Computed values

- MoCo$_2$ (P6$_3$/mmc): GGA-PBEsol bulk modulus B$_0$ 299 GPa
- Sn$_2$Ge$_5$Se$_3$Te$_4$ (P1), neutral Vac$_{\mathrm{Se}}$ (4-fold site), 28-atom cell, from the pure elements: GGA-PBEsol E$_{form}$ 1.70 eV
- Rb$_4$CdP$_2$ (R$\bar{3}$m), Ge$_{\mathrm{P}}$, 1 in 8: GGA-PBEsol substitution energy E$_{sub}$ 1.48 eV
- Na$_5$HCl$_4$ (R$\bar{3}$m), (11$\bar{2}$0) surface, 3.9 Å film: GGA-PBEsol E$_{surf}$ 0.29 J/m^2
- Co4CuAgSn8 (C2/m): MACE-MPA-0 (machine-learned potential) bulk modulus B$_0$ 86 GPa
- ferrous dititanate (FeTi$_2$O$_5$) (Cmcm), neutral O$_{\mathrm{i}}$, 48-atom cell, from the pure elements: r²SCAN E$_{form}$ -0.45 eV
- La$_4$Pt (I4/m), neutral H$_{\mathrm{i}}$, 25-atom cell: r²SCAN largest displacement of a host atom 0.232 Å
- WCo$_2$Ni (I4/mmm): PET-OMat-S (machine-learned potential) softest optical mode frequency at q = 0 (negative if unstable) 147.4 cm⁻¹